| formula | space group | case | theory | remark | result |
|---|---|---|---|---|---|
| AgLuZn intermetallic | #189 | - | r²SCAN | - | lowest zone-center optical phonon frequency (negative if imaginary) 61.75 1/cm |
| HgGa₄P₄S | #160 | - | GGA-PBEsol | - | lowest zone-center optical phonon frequency (negative if imaginary) 29.13 1/cm |
| MoSiGe | P3212 | - | PET-OMat-S+D3(BJ) (machine-learned potential) | - | lowest zone-center optical phonon frequency (negative if imaginary) 147.2 1/cm |
| Ruddlesden-Popper Sr₃Fe₂O₆ | - | applied [001]–[110] shear of +1.5% | r²SCAN | not the ground state | lowest zone-center optical phonon frequency (negative if imaginary) 85.82 1/cm |
| MgYAu2Hg2 | P-3m1 | - | HSE12s | - | lowest zone-center optical phonon frequency (negative if imaginary) 33.88 1/cm |
| silver titanium fluoride Ag₃TiF₇ | #160 | - | r²SCAN | - | lowest zone-center optical phonon frequency (negative if imaginary) 66.70 1/cm; average high-frequency dielectric constant 3.448; mean long-wavelength refractive index 1.857; double refraction (ne − no) -0.043 |
| Au3AgZn4 | R-3m | - | GGA-PBEsol | - | lowest zone-center optical phonon frequency (negative if imaginary) 44.27 1/cm |
| cesium silver yttrium chloride Cs₂AgYCl₆ | #225 | - | r²SCAN | - | lowest zone-center optical phonon frequency (negative if imaginary) 21.81 1/cm |